We ran r2SCAN on the Se 3d core level of orthorhombic Sb2Se3 [Pnma] (reference: 2H-NbSe2, in space group 194) and found that its core-level binding energy referenced to the VBM is 53.23 eV, its core-level binding energy shift is 0.13 eV, its initial-state contribution to the binding energy shift is 0.04 eV and its core-level shift due to final-state effects is 0.09 eV.

We ran HSE06 on Te 3d5/2 in alpha-As₂Te₃ [No. 12] and found that its core-level binding energy referenced to the VBM is 569.28 eV.

When O 1s in tin oxide (Sn₃O₄) [No. 14] is calculated with HSE06, the core-level binding energy referenced to the VBM is 528.27 eV.

When Ga 2p3/2 in scandium gallium nitride (ScGa₇N₈) [No. 8] is calculated with HSE06, the core-level binding energy referenced to the VBM is 1112.13 eV.

We ran r2SCAN on the Cu 2p core level of Cu2O [Cmcm] (reference: copper, in space group 225) and found that its core-level binding energy referenced to the VBM is 932.73 eV, its core-level binding energy shift is 0.03 eV, its initial-state contribution to the binding energy shift is -0.75 eV and its core-level shift due to final-state effects is 0.78 eV.

When Y 3d in yttrium scandium oxide (Y₇ScO₁₂) [No. 15] (reference: yttrium, in space group 194) is calculated with r2SCAN, the core-level binding energy referenced to the VBM is 154.50 eV, the core-level binding energy shift is -1.30 eV, the initial-state contribution to the binding energy shift is -3.74 eV and the core-level shift due to final-state effects is 2.44 eV.

We ran HSE06 on Ni 2p3/2 in hexagonal SrNiO₃ and found that its core-level binding energy referenced to the VBM is 852.98 eV.

When W 4f7/2 in 2H-WSe₂ is calculated with HSE06, the core-level binding energy referenced to the VBM is 31.85 eV.